| Formula | Space group | System | Method | Remark | Result |
|---|---|---|---|---|---|
| dissociation of adsorbed Al(CH3)3I into adsorbed Al(CH3)3 and I on Mo(110) | - | - | harmonic transition-state theory on optB88-vdW//rev-vdW-DF2 | the same calculation in rev-vdW-DF2 missed its lab check on barriers; an adsorbate has partly split; a pose with a barely broken bond is lower; further bonds break past the saddle | log10 of the forward rate constant in s⁻¹ (200 °C) 12.3; log10 of the forward rate constant in s⁻¹ (300 °C) 12.4; log10 of the forward rate constant in s⁻¹ (400 °C) 12.5 |
| 2H-MoSe2 | P63/mmc | Sn on Mo's site | DD-RSH-CAM | - | distance from the Sn atom to its nearest neighbour, Se (charge -2) 2.62 Å; displacement of the Sn atom from the lattice site (charge -2) 0.06 Å |
| amorphous In-Ga-Zn oxide (In:Ga:Zn = 2:3:1) | - | Ga atom (bonded to 5 O; to 4 O without the defect; 3.61 Å from the defect) at interstitial H (charge +1; as a hydroxyl; nearest metals Ga at 2.4 Å, Ga at 2.5 Å, Ga at 2.8 Å, Ga at 2.8 Å and In at 3.2 Å) | r²SCAN | such values missed their lab check; a learned potential made the glass | quadrupole coupling C_Q of ⁷¹Ga -23.4 MHz; field-gradient asymmetry η 0.67 |
| Co solute at the Σ9(114)[1-10] STGB in fcc Rh | - | one solute per 1.23 nm² of boundary area | r²SCAN | this method missed its lab check | segregation energy from a substitutional site in bulk Rh (negative if bound) (most stable site) -0.19 eV |
| Si(100)-(2×1) with the dangling bond of each dimer atom saturated by H | - | band of the bend of CH bonded to two C and Ru (mixed with the C-C stretch of CH bonded to two C and Ru; skeletal bend at CH bonded to two C and Ru; the highest in wavenumber of 6 such; 2 modes per cell) at the reacting site after the step Si-H* + RuCp2 → Si-Ru(C5H5)* + CpH, computational cell 1.2 nm² in area | PBEsol | the product may have lower forms | harmonic wavenumber (intensity-weighted mean) 1388 cm-1 |
| molecular N2 trapped interstitially in an amorphous In/Ga/Zn oxide, In:Ga:Zn = 1:1:2 | - | relative to N2 gas with EF at the conduction band minimum, for a void-adjacent site whose q = 0 configuration is molecular N2 with neither N metal-bound | r²SCAN | a learned potential made the glass; not checked against measurements; without dispersion; one site in one model | formation energy (charge 0) 0.33 eV |
| SrZrO3 perovskite | - | (111) film at 0% biaxial strain, space group Pnma, pseudocubic axes a ≤ b ≤ c, single domain at 0 K and fixed strain | LDA | not checked against measurements | lowest principal static permittivity 31.5; middle principal static permittivity 34.0; highest principal static permittivity 35.2 |
| amorphous Al2O3 with 7.2 OH/nm² | - | reaction O-H* + MoO2Cl2 → O-MoO2Cl* + HCl at a full inhibitor layer of butyltrihydroxysilane (bound by Si(nBu)(OH)3 + OH* → SiC4H11O3* + H2O; 3.6 per nm²), less one molecule per cell,, surface cell area 1.11 nm², p = 10 Pa | transition-state theory on HSE06-D3(BJ)//r2SCAN+rVV10 | not checked against measurements; an unconfirmed saddle; one patch of a glass that a learned potential made; the separated products may be too high; the slab has a lower form; with estimated vibrations | log10 of the net rate per site in s⁻¹, ignoring competing reactions (250 °C) 4.2; log10 of the net rate per site in s⁻¹, ignoring competing reactions (400 °C) 4.1; log10 of the net rate per site in s⁻¹, ignoring competing reactions (550 °C) 4.0 |